First-principles data

CaBi2O6 (space group P42/mnm) (at 600 K) was studied in r²SCAN, where its 50% thermal conductivity accumulation frequency at 100 nm grain size equals 66 cm-1 and its 90% thermal conductivity accumulation frequency at 100 nm grain size equals 197 cm-1.

Within r²SCAN, RbNa₃Li₁₂Si₄O₁₆ (space group I4/m) (calculated at 600 K) is found to have a 50% thermal conductivity accumulation frequency at 100 nm grain size of 61 cm-1 and a 90% thermal conductivity accumulation frequency at 100 nm grain size of 253 cm-1.

Within r²SCAN, Na2BaMg(PO4)2 (space group P-3) (at 300 K) is found to have a 50% thermal conductivity accumulation frequency at 100 nm grain size of 96 cm-1 and a 90% thermal conductivity accumulation frequency at 100 nm grain size of 253 cm-1.

Ba2CrTaO6 (space group Fm-3m) (at 600 K) was studied in r2SCAN+U, where its 50% thermal conductivity accumulation frequency at 100 nm grain size equals 91 cm-1 and its 90% thermal conductivity accumulation frequency at 100 nm grain size equals 345 cm-1.

Within r²SCAN, M'-dysprosium orthotantalate (calculated at 600 K) is found to have a 50% thermal conductivity accumulation frequency at 100 nm grain size of 84 cm-1 and a 90% thermal conductivity accumulation frequency at 100 nm grain size of 441 cm-1.

CoFeAlO₄ (space group P4₁22) (calculated at 300 K) was studied in r2SCAN+U, where its 50% thermal conductivity accumulation frequency at 100 nm grain size equals 97 cm-1 and its 90% thermal conductivity accumulation frequency at 100 nm grain size equals 225 cm-1.

Within r²SCAN, Ce₄O₄S₃ (space group Pbam) (calculated at 300 K) is found to have a 50% thermal conductivity accumulation frequency at 100 nm grain size of 56 cm-1 and a 90% thermal conductivity accumulation frequency at 100 nm grain size of 165 cm-1.

Zr₂Ni₂GaBi (space group I-42d) (calculated at 300 K) was studied in r²SCAN, where its 50% thermal conductivity accumulation frequency at 100 nm grain size equals 74 cm-1 and its 90% thermal conductivity accumulation frequency at 100 nm grain size equals 157 cm-1.

Fe₃TeO₈ (space group P2) (calculated at 300 K) was studied in r2SCAN+U, where its 50% thermal conductivity accumulation frequency at 100 nm grain size equals 105 cm-1 and its 90% thermal conductivity accumulation frequency at 100 nm grain size equals 259 cm-1.

Within r2SCAN+rVV10, Bi₂SeS₂ (space group R-3m) (calculated at 300 K) is found to have a 50% thermal conductivity accumulation frequency at 100 nm grain size of 40 cm-1 and a 90% thermal conductivity accumulation frequency at 100 nm grain size of 111 cm-1.

Nd3CuGeS7 (space group P63) (at 300 K) was studied in r²SCAN, where its 50% thermal conductivity accumulation frequency at 100 nm grain size equals 45 cm-1 and its 90% thermal conductivity accumulation frequency at 100 nm grain size equals 103 cm-1.

Within r2SCAN+rVV10, Ba₃Al₂P₄ (space group Pnma) (calculated at 600 K) is found to have a 50% thermal conductivity accumulation frequency at 100 nm grain size of 38 cm-1 and a 90% thermal conductivity accumulation frequency at 100 nm grain size of 194 cm-1.

ZnSiP (space group Cm) (calculated at 600 K) was studied in r2SCAN+rVV10, where its 50% thermal conductivity accumulation frequency at 100 nm grain size equals 131 cm-1 and its 90% thermal conductivity accumulation frequency at 100 nm grain size equals 258 cm-1.

ZrSe₂S (space group P2₁/m) (calculated at 300 K) was studied in r2SCAN+rVV10, where its 50% thermal conductivity accumulation frequency at 100 nm grain size equals 66 cm-1 and its 90% thermal conductivity accumulation frequency at 100 nm grain size equals 165 cm-1.

Y₂CuB₄O₁₀ (space group P2₁/c) (calculated at 600 K) was studied in r²SCAN, where its 50% thermal conductivity accumulation frequency at 100 nm grain size equals 102 cm-1 and its 90% thermal conductivity accumulation frequency at 100 nm grain size equals 728 cm-1.

TiSnNbO₆ (space group P-31c) (calculated at 300 K) was studied in r2SCAN+U, where its 50% thermal conductivity accumulation frequency at 100 nm grain size equals 90 cm-1 and its 90% thermal conductivity accumulation frequency at 100 nm grain size equals 271 cm-1.

Mg₂HgZn₂Se₅ (space group I-4m2) (calculated at 300 K) was studied in r2SCAN+rVV10, where its 50% thermal conductivity accumulation frequency at 100 nm grain size equals 69 cm-1 and its 90% thermal conductivity accumulation frequency at 100 nm grain size equals 116 cm-1.

Within r²SCAN, TaIrSi (space group F-43m) (calculated at 600 K) is found to have a 50% thermal conductivity accumulation frequency at 100 nm grain size of 92 cm-1 and a 90% thermal conductivity accumulation frequency at 100 nm grain size of 160 cm-1.

Within r²SCAN, Gd₃Cu₃Sb₄ (space group I-43d) (calculated at 300 K) is found to have a 50% thermal conductivity accumulation frequency at 100 nm grain size of 49 cm-1 and a 90% thermal conductivity accumulation frequency at 100 nm grain size of 121 cm-1.

Within r2SCAN+rVV10, KMgAs (space group P4/nmm) (calculated at 300 K) is found to have a 50% thermal conductivity accumulation frequency at 100 nm grain size of 79 cm-1 and a 90% thermal conductivity accumulation frequency at 100 nm grain size of 221 cm-1.

Within r2SCAN+U, BaSrMn₂O₅ (space group P4/mmm) (calculated at 300 K) is found to have a 50% thermal conductivity accumulation frequency at 100 nm grain size of 119 cm-1 and a 90% thermal conductivity accumulation frequency at 100 nm grain size of 285 cm-1.

Within r2SCAN+U, AgCuFeF₆ (space group C2/c) (calculated at 300 K) is found to have a 50% thermal conductivity accumulation frequency at 100 nm grain size of 47 cm-1 and a 90% thermal conductivity accumulation frequency at 100 nm grain size of 195 cm-1.

Within r²SCAN, InAl₂N₃ (space group Cmc2₁) (calculated at 600 K) is found to have a 50% thermal conductivity accumulation frequency at 100 nm grain size of 115 cm-1 and a 90% thermal conductivity accumulation frequency at 100 nm grain size of 378 cm-1.

MgBeSn₂As₄ (space group I-4) (calculated at 300 K) was studied in r2SCAN+rVV10, where its 50% thermal conductivity accumulation frequency at 100 nm grain size equals 59 cm-1 and its 90% thermal conductivity accumulation frequency at 100 nm grain size equals 127 cm-1.